formula; system; theory; remark; result
MoF₆ adsorbate on chlorinated P2_1/c HfO₂(1̄11), 2.3 terminal and 6.9 bridging Cl nm⁻²; molecular adsorbate, areal density 0.76 nm⁻²; r2SCAN+rVV10; -; "surface deformation energy 0.00 eV; molecular deformation energy on adsorption 0.00 eV; adsorbate-slab interaction energy, excluding deformation energies -0.33 eV; nonlocal correlation contribution to the adsorption energy (dispersion) -0.24 eV"
tBuNH2 adsorbed on hydroxylated anatase TiO2(001), with 4.7 terminal OH per nm²; molecular adsorbate, areal density 0.78 nm⁻²; r2SCAN+rVV10; "the real surface's reconstruction is left out; at best metastable, as a reacted form is lower in r2SCAN+rVV10"; "surface deformation energy 0.54 eV; molecular deformation energy on adsorption 0.05 eV; adsorbate-slab interaction energy, excluding deformation energies -1.77 eV; nonlocal correlation contribution to the adsorption energy (dispersion) -0.37 eV"
Si₂Cl₆(ads) on TiN(111) with NH termination, one NH on every next nitrogen lattice site; molecular adsorbate, areal density 1.08 nm⁻²; r2SCAN+rVV10; an idealized termination; "surface deformation energy 0.00 eV; molecular deformation energy on adsorption 0.07 eV; adsorbate-slab interaction energy, excluding deformation energies -0.58 eV; nonlocal correlation contribution to the adsorption energy (dispersion) -0.48 eV"
H₂S adsorbed on a fluorinated α-Al₂O₃(11̄02) surface bearing 8.2 terminal F/nm² and 8.2 bridging F/nm²; molecular adsorbate, areal density 0.82 nm⁻²; r2SCAN+rVV10; "the surface is metastable, as it has a lower form; a bond of the surface opens"; "surface deformation energy 1.74 eV; molecular deformation energy on adsorption 0.01 eV; adsorbate-slab interaction energy, excluding deformation energies -2.21 eV; nonlocal correlation contribution to the adsorption energy (dispersion) -0.17 eV; ΔZPE_ads 0.11 eV; maximum adsorbate vibrational wavenumber (harmonic approximation) 2598 cm-1"
C2H4 adsorbed on Si(100)-(2×1), with one OH and one H on each dimer, and every OH on the same side of the row; coverage 0.85 per nm², intact; r2SCAN+rVV10; at best metastable, as a reacted form is lower in r2SCAN+rVV10; "surface deformation energy 0.03 eV; molecular deformation energy on adsorption 0.00 eV; adsorbate-slab interaction energy, excluding deformation energies -0.34 eV; nonlocal correlation contribution to the adsorption energy (dispersion) -0.12 eV; ΔZPE_ads 0.04 eV; maximum adsorbate vibrational wavenumber (harmonic approximation) 3224 cm-1"
Cl₂ adsorbed on the α-quartz SiO₂ (0001) surface (9.7 geminal silanols nm⁻²); molecular adsorbate, areal density 0.70 nm⁻²; r2SCAN+rVV10; -; "surface deformation energy 0.01 eV; molecular deformation energy on adsorption 0.00 eV; adsorbate-slab interaction energy, excluding deformation energies -0.29 eV; nonlocal correlation contribution to the adsorption energy (dispersion) -0.15 eV; ΔZPE_ads 0.01 eV; maximum adsorbate vibrational wavenumber (harmonic approximation) 542 cm-1"
acetylacetone (enol) adsorbed on Ge(100)-(2×1), with one OH and one H on each dimer, and every OH on the same side of the row; coverage 0.78 per nm², intact; r2SCAN+rVV10; -; "surface deformation energy 0.07 eV; molecular deformation energy on adsorption 0.02 eV; adsorbate-slab interaction energy, excluding deformation energies -0.79 eV; nonlocal correlation contribution to the adsorption energy (dispersion) -0.28 eV"
Ti(OiPr)4 adsorbed on amorphous Si3N4 with 4.3 NH2 and 4.3 NH per nm²; molecular adsorbate, areal density 0.43 nm⁻²; r2SCAN+rVV10; "partly dissociated, with a bond stretched by over 18%; one small patch, and a learned potential made the glass; the surface is metastable, as it has a lower form; a bond of the surface opens"; "surface deformation energy 2.66 eV; molecular deformation energy on adsorption 1.84 eV; adsorbate-slab interaction energy, excluding deformation energies -6.19 eV; nonlocal correlation contribution to the adsorption energy (dispersion) -0.92 eV"
atomic F adsorbed on bare C54-TiSi2(001); adsorbate surface density 0.64 × 10¹⁸ m⁻²; r2SCAN+rVV10; "the thin slab distorts; the surface is metastable, as it has a lower form"; "surface deformation energy 0.27 eV; adsorbate-slab interaction energy, excluding deformation energies -5.96 eV; nonlocal correlation contribution to the adsorption energy (dispersion) -0.05 eV; ΔZPE_ads 0.05 eV; maximum adsorbate vibrational wavenumber (harmonic approximation) 654 cm-1"
COS adsorbate on dimerized Si₀.₅Ge₀.₅(100), 2×1 reconstruction, every dimer atom carrying exactly one H; molecular adsorbate, areal density 0.82 nm⁻²; r2SCAN+rVV10; one random arrangement of the alloy; "surface deformation energy 0.01 eV; molecular deformation energy on adsorption 0.00 eV; adsorbate-slab interaction energy, excluding deformation energies -0.22 eV; nonlocal correlation contribution to the adsorption energy (dispersion) -0.16 eV; ΔZPE_ads 0.01 eV; maximum adsorbate vibrational wavenumber (harmonic approximation) 2103 cm-1"
atomic H adsorbed on Ru(0001), with a quarter layer of O in hcp hollows (2×2); adsorbate surface density 0.99 × 10¹⁸ m⁻²; r2SCAN+rVV10; -; "surface deformation energy 0.05 eV; adsorbate-slab interaction energy, excluding deformation energies -2.81 eV; nonlocal correlation contribution to the adsorption energy (dispersion) -0.05 eV; ΔZPE_ads 0.17 eV; maximum adsorbate vibrational wavenumber (harmonic approximation) 1155 cm-1"
NH₃ adsorption complex on hydroxylated m-ZrO₂(1̄11) (2.3 terminal OH/nm², 2.3 bridging OH/nm², 2.3 H₂O/nm²); molecular adsorbate, areal density 0.75 nm⁻²; r2SCAN+rVV10; -; "surface deformation energy 0.20 eV; molecular deformation energy on adsorption 0.01 eV; adsorbate-slab interaction energy, excluding deformation energies -1.37 eV; nonlocal correlation contribution to the adsorption energy (dispersion) -0.16 eV; ΔZPE_ads 0.12 eV; maximum adsorbate vibrational wavenumber (harmonic approximation) 3580 cm-1"